At the r2SCAN+U fit to orders, Monte Carlo level, HgFeF$_{5}$ (Immm) shows a T_N (fit to magnetic configurations) of 39 K.